* Sc,Ta:HfO₂, orthorhombic Pbcn, 6.25% Sc + 6.25% Ta on cation sites, zero stress, one Hf₂₈Sc₂Ta₂O₆₄ special quasirandom structure (SQS): r²SCAN+rVV10 (remark: not checked against measurements) relative energy (polar Pca2_1 phase = 0) 53.8 meV per formula unit
* InGaZnO₄ in the amorphous state, H atom (neighbours Ga at 1.58 Å (which has 3 O), In at 2.43 Å (4 O); nearest O at 2.61 and 2.83 Å) at an O vacancy holding one H (charge +1; as H on metal; the missing O was bonded to 1 In, 1 Ga and 1 Zn; nearest metals Ga at 1.8 Å, Zn at 2.1 Å, In at 2.4 Å, Zn at 3.0 Å and Ga at 3.5 Å): HSE06 on r²SCAN geometries (remark: such values missed their lab check, which had only other elements; a learned potential made the glass; includes a lasting rearrangement of the glass) NQCC C_Q for ²H 0.069 MHz, electric-field-gradient (EFG) asymmetry η 0.10
* clean Mo(110), reaction [C5H7O2]* + Hf(NMe2)4 → NMe2* + [C5H7O2]Hf(NMe2)3* (Hf(NMe2)4 = tetrakis(dimethylamido)hafnium) at a full inhibitor layer of acetylacetone (enol) (bound by Hacac → C5H7O2* + ½ H2; 3.3 per nm²), less one molecule per cell,, surface cell area 1.54 nm², p = 10 Pa: transition-state theory on optB88-vdW//r²SCAN+rVV10 (remark: not checked against measurements; the product can fall back, so it assumes a further step that takes 1 s; the reference layer relaxed to a lower form; with estimated vibrations) log₁₀ of the net reaction rate per surface site (s⁻¹) at 150 °C, side reactions ignored -17.0, log₁₀ of the net reaction rate per surface site (s⁻¹) at 250 °C, side reactions ignored -17.5, log₁₀ of the net reaction rate per surface site (s⁻¹) at 350 °C, side reactions ignored -17.7
* NiSi (Pnma), He in an interstitial position (Heᵢ), most favorable position, He surrounded by 4 Si and 6 Ni atoms: r²SCAN (remark: rough, from a coarse k-mesh) defect relaxation volume 6.9 Å3
* reactant complex of the gas-phase abstraction Ru(C2H5)Cp(CO)2 + NH2 → Ru(CH3CH)Cp(CO)2 + NH3, 2S+1 = 2: ωB97X-D3(BJ) entropy with respect to the infinitely separated reactants (298 K, 1 bar) -112.0 J/(mol K), Σq_Hirshfeld (atoms of reactant 1) -0.01 e, fragment spin population of reactant 1 0.03
* amorphous In-Zn mixed oxide with a molar In-to-Zn ratio of 1:5, Zn atom (bonded to 5 O; 3.48 Å from the defect) at an O vacancy (charge +2; the missing O was bonded to 2 In and 2 Zn; nearest metals In at 1.8 Å, Zn at 2.2 Å, Zn at 2.5 Å, In at 2.9 Å and Zn at 3.2 Å): r²SCAN (remark: not checked against measurements; a learned potential made the glass; without the cell's charged background, about 0.2 eV higher per unit of positive charge; with the core hole its sign may differ) initial-state contribution to the Zn 1s binding energy shift from the average over Zn atoms in the defect-free film -0.43 eV, initial-state contribution to the Zn 1s binding energy shift, referenced to the same atom with no defect present 0.17 eV
* gas-phase reaction TiCl4(CO) → TiCl4 + CO: ωB97M-V//PBE0-D3(BJ) (remark: not checked against measurements) reaction enthalpy for bond cleavage at 298 K -4.4 kJ mol⁻¹, Gibbs free energy of reaction at 298 K and 1 bar -43 kJ mol⁻¹, Gibbs free energy of reaction at 500 K and 1 bar -71 kJ mol⁻¹, Gibbs free energy of reaction at 700 K and 1 bar -99 kJ mol⁻¹
* a free-standing (111) film of 3 cation layers cut from cubic (fluorite, Fm-3m) CeO2, bare: r²SCAN+rVV10 (remark: not checked against measurements) cation interlayer distance d_1,2, counted from the surface and averaged over the two sides of the slab 3.113 angstrom
* loss of one H atom from adsorbed N(CH₃)₃ to the W(110) surface, leaving CH₃N(CH₂)CH₃* and H*: harmonic transition-state theory on RPBE//rev-vdW-DF2 log10 of the forward rate constant in s⁻¹ at 200 °C 6.5, log10 of the forward rate constant in s⁻¹ at 300 °C 7.6, log10 of the forward rate constant in s⁻¹ at 400 °C 8.3, log10 of the reverse rate constant in s⁻¹ at 300 °C, per site at unit coverages 1.0, log₁₀ of the surface reaction probability per collision from the gas phase at 300 °C -8.4
* single Cu adatom on Ru(0001) with 0.25 ML Sb substituted into the top layer: transition-state theory on PBEsol (remark: not checked against measurements; the added element's arrangement is assumed; the prefactor is assumed, and may be tenfold off) rate constant k_ex(25 °C) per path for exchange with a surface atom 4.5e-06 s⁻¹, rate constant k_ex(100 °C) per path for exchange with a surface atom 0.017 s⁻¹, rate constant k_ex(250 °C) per path for exchange with a surface atom 190 s⁻¹, rate constant k_ex(400 °C) per path for exchange with a surface atom 35000 s⁻¹
* the gas-phase abstraction Ni(EtCp)2 + H → Ni(cyclo[C(CHCH3)CHCHCHCH])(EtCp) + H2: transition-state theory with Eckart tunneling on PW6B95-D3(BJ)//ωB97X-D3(BJ) (remark: not checked against measurements) base-10 logarithm of the limiting high-pressure rate constant k_∞ in cm³ molecule⁻¹ s⁻¹ at 100 °C -19.3, base-10 logarithm of the limiting high-pressure rate constant k_∞ in cm³ molecule⁻¹ s⁻¹ at 200 °C -17.7, base-10 logarithm of the limiting high-pressure rate constant k_∞ in cm³ molecule⁻¹ s⁻¹ at 300 °C -16.6, base-10 logarithm of the limiting high-pressure rate constant k_∞ in cm³ molecule⁻¹ s⁻¹ at 400 °C -15.8
* SiH₃SiH₂* on Si-terminated tetragonal MoSi₂(112) with O* preadsorbed at 12.1 nm⁻², supercell area of 1.24 nm²: optB88-vdW//rev-vdW-DF2 (remark: the same calculation in rev-vdW-DF2 missed its lab check on clean surfaces; the surface itself rearranges; the layer has a lower arrangement that the search missed; may include a further rebuilding of the surface) formation energy referenced to gas-phase SiH₄ and H₂ -0.47 eV, change in adsorbate binding energy from the clean surface (positive = weakened, negative = strengthened) 0.47 eV
* substrate-free HfO₂ film with a thickness of 8 cation layers, cut parallel to the (001) plane of the polar Pca21 crystal, spontaneous polarization along c, positive termination gains 1 F⁻ and negative termination has 1 O swapped for F, both per 26 Å²: r²SCAN on r²SCAN+rVV10 geometries (remark: not checked against measurements) E_surf (mean of both faces, relative to the crystal and free HF and H2O at 0 K) 1.16 J m⁻², E − E_ref (ref.: bulk monoclinic P21/c with isolated HF and H₂O at 0 K) 298.2 meV per cation, E(parent bulk) − E(monoclinic P21/c bulk) 61.7 meV per cation, vacuum level on the side the polarization points toward minus that on the opposite side -0.78 eV
* amorphous indium gallium zinc oxide with an atomic ratio of In:Ga:Zn = 2:1:3, O atom (bonded to 2 In and 2 Zn; 3.24 Å from the defect) at an O vacancy (charge +2; the missing O was bonded to 2 In and 2 Zn; nearest metals Zn at 2.5 Å, Zn at 2.5 Å, In at 2.5 Å, In at 3.0 Å and Zn at 3.1 Å): HSE06 on r²SCAN geometries (remark: such values missed their lab check; a learned potential made the glass) electric quadrupole coupling constant C_Q of the O-17 nucleus -2.33 MHz
* acetic acid adsorbed on Si(100)-(2×1), with one Cl on each dimer atom, molecular adsorption, coverage 0.85 nm⁻²: rev-vdW-DF2//r²SCAN+rVV10 (remark: not checked against measurements) adsorption energy (negative if bound) -0.22 eV
* gas-phase reaction Cu(iPr-amd) → Cu(CH3) + CH3CH(CH3)NC(CH3)NCHCH3, iPr-amd: N,N'-diisopropylacetamidinate: optB88-vdW//PBE0-D3(BJ) (remark: the same calculation in ωB97M-V missed its lab check on main-group barriers; the saddle lies below the separated products) enthalpy of activation at 298 K for a single step 68.3 kJ mol⁻¹
* ZrSiO₄ (I4₁/amd), Ge substitutional on Si (Ge_Si): r²SCAN with HSE06 band edges (remark: a further charge may be stable) only thermodynamically stable charge state 0.00 e
* cyclo-CH₂CH₂CHCHCH_ads at the Pt(111) surface: RPBE//rev-vdW-DF2 (remark: the same calculation in rev-vdW-DF2 missed its lab check) formation energy referenced to gas-phase CH₄ and H₂ 5.32 eV
* amorphous In-Zn mixed oxide with a molar In-to-Zn ratio of 1:3, H atom (neighbours Zn at 1.59 Å (which has 3 O), Zn at 1.88 Å (4 O); nearest O at 2.40 and 2.59 Å) at an O vacancy holding one H (charge -1; as H on metal; the missing O was bonded to 1 In and 3 Zn; nearest metals Zn at 1.5 Å, Zn at 1.7 Å, Zn at 1.8 Å, Zn at 2.6 Å and Zn at 2.9 Å): LAK on r²SCAN geometries (remark: such values missed their lab check, which had only other elements; a learned potential made the glass; metals trap two of the electrons, and in HSE06 such forms are almost never as stable as charge +1) NQCC C_Q for ²H 0.081 MHz, electric-field-gradient (EFG) asymmetry η 0.07
* hydroxylated wurtzite ZnO(10-10), with 3.0 terminal OH, 3.0 bridging OH and 3.0 H2O per nm², reaction O-H* + ZrCl4 → O-ZrCl3* + HCl (first ligand exchange), 1.34 nm² supercell: rev-vdW-DF2//r²SCAN+rVV10 (remark: not checked against measurements) reaction energy from separated reactants to separated products, best site found -0.70 eV
* HfO₂-covered Si(001), added P atom (bonded to 3 Si at 2.29 to 2.35 Å; 0.5 Å into the Si from the interface) at a Si dangling bond (backed by three Si) with P in place of the Si (charge 0; 0.5 Å into the Si from the interface) in a stack: PBEsol ΔSCF on HSE06 geometries (remark: atoms' shifts narrowly missed their lab check; one small model of the interface) E_B(P 2p3/2) relative to the Si VBM, calibrated with one experimental line 128.77 eV
* regular C-C bond near the interface of SiO₂ with the (0001) and (000-1) faces of 4H-SiC (model 4), 1.1 Å into the 4H-SiC from interface 1, the Si face, (0001), of 4H-SiC against SiO2, total charge 0, reaction: C-C + H2O → C-OH + H-C: r²SCAN (remark: one path at one site in one model; only H's modes are counted, with one too many at the saddle; not checked against measurements) ZPE(TS) − ZPE(initial state), H isotope -0.040 eV, zero-point energy of the transition state minus that of the reactant state, with deuterium -0.028 eV, ZPE correction to the reverse activation energy (H) -0.020 eV, zero-point contribution to the barrier of the back reaction with deuterium -0.014 eV, change in reaction energy due to zero-point energy, for hydrogen -0.020 eV, zero-point vibrational energy (ZPVE) correction to the energy of reaction, deuterium case -0.014 eV
* gas-phase reaction IrCp(cod) + H2 → IrH(cod) + CpH, cod: 1,5-cyclooctadiene: ωB97M-V//PBE0-D3(BJ) (remark: not checked against measurements) reaction enthalpy change, ΔH_rxn (298 K) 241.4 kJ mol⁻¹, Gibbs free energy of reaction at 298 K and 1 bar 221 kJ mol⁻¹, Gibbs free energy of reaction at 500 K and 1 bar 207 kJ mol⁻¹, Gibbs free energy of reaction at 700 K and 1 bar 194 kJ mol⁻¹
* Cu (Fm3̄m), Rh substituting for Cu at the unstable stacking fault for 1/2[11̄0] slip on (110): r²SCAN rhodium Bader net charge at the nearest site to the fault plane -0.39 e, d_NN(Rh), site closest to fault plane 2.396 angstrom, Bader charge on Rh in the bulk-like region far from the fault -0.42 e, shortest interatomic distance to Rh at a site far from the fault 2.558 angstrom, ΔV_rel at a site remote from the fault plane 3.0 Å3
* polar orthorhombic (Pca21) ZrO₂ with La on 6.25% of the cation sites and compensating vacancies on 1.56% of the O sites, with the dopants filling adjacent cation planes in turn, normal to the polar phase's b axis, unstressed Zr₃₀La₂O₆₃ supercell, single-domain, long axis labelled 1, positive 3 along the polarization relative to the fluorite parent phase: GGA-PBEsol (remark: not checked against measurements) C44 77 GPa, C55 71 GPa, C66 102 GPa
* gas-phase reaction [Ga(OSiMe3)3]2 → 2 Ga(OSiMe3)3: a collision-limit estimate on PBE0-D3(BJ) (remark: not checked against measurements) log10 of the upper-bound first-order rate constant (s⁻¹) in the high-pressure limit at 200 °C -5.2, log10 of the upper-bound first-order rate constant (s⁻¹) in the high-pressure limit at 300 °C -0.5, log10 of the upper-bound first-order rate constant (s⁻¹) in the high-pressure limit at 400 °C 2.9
* rutile TiO2 with 1 Zr for Ti in 8 formula units, (001) film at 0% biaxial strain, space group C2/m, the ideal rutile cell's axes a ≤ b, single domain at 0 K and fixed strain: LDA (remark: the same calculation in r2SCAN+rVV10 missed its lab check; undoped rutile TiO2 comes out much too soft) relative permittivity normal to the film between −1 and +1 MV/cm 202, through-thickness polarization induced by a 1 MV/cm field 17.78 μC cm⁻², energy-storage density W at 1 MV/cm normal to the film 8.47 J/cm³
* the gas-phase dissociative ionization e⁻ + GaF2(OH) → GaF2 + OH⁺ + 2 e⁻: PBE0-D3(BJ)//ωB97X-D3(BJ) (remark: not checked against measurements) thermochemical reaction threshold ΔE(0 K) 17.02 eV
* GeBr + H⁻ channel of DEA to gaseous GeHBr: PBE0-D3(BJ)//ωB97X-D3(BJ) (remark: not checked against measurements) thermochemical reaction threshold ΔE(0 K) 2.07 eV
* hydroxylated (101) surface of α-cristobalite SiO₂, 4.9 OH nm⁻², all single silanols, reaction O-InMe2* + H2O → O-InMe(OH)* + CH4 (co-reactant's ligand exchange; following O-H* + InMe3 → O-InMe2* + CH4; the grafted In is bonded to one O and one OH of the surface), 1.63 nm² supercell: transition-state theory on rev-vdW-DF2//r²SCAN+rVV10 (remark: r2SCAN+rVV10 missed its lab check on barriers) log10 of the gas-surface reaction rate in s⁻¹ per free site at a reactant gas pressure of 1 Torr and 100 °C -3.4, log10 of the gas-surface reaction rate in s⁻¹ per free site at a reactant gas pressure of 1 Torr and 200 °C -2.3, log10 of the gas-surface reaction rate in s⁻¹ per free site at a reactant gas pressure of 1 Torr and 300 °C -1.5, log10 of the gas-surface reaction rate in s⁻¹ per free site at a reactant gas pressure of 1 Torr and 400 °C -0.9, log k (base 10, s⁻¹) referenced to the adsorbed state, T = 100 °C -0.6, log k (base 10, s⁻¹) referenced to the adsorbed state, T = 200 °C 2.4
* gas-phase reaction [TiH4]2 → 2 TiH4: a collision-limit estimate on PBE0-D3(BJ) (remark: not checked against measurements) log10 of the upper-bound first-order rate constant (s⁻¹) in the high-pressure limit at 200 °C -4.9, log10 of the upper-bound first-order rate constant (s⁻¹) in the high-pressure limit at 300 °C -1.2, log10 of the upper-bound first-order rate constant (s⁻¹) in the high-pressure limit at 400 °C 1.3
* adsorbed SiF on the (111) surface of rhodium, supercell area of 1.01 nm²: rev-vdW-DF2 (remark: the surface itself rearranges) work function at a coverage of 11.9 per nm² 6.23 eV, adsorbate Bader charge, averaged over the adlayer, at 11.9 adsorbates/nm² 0.76 e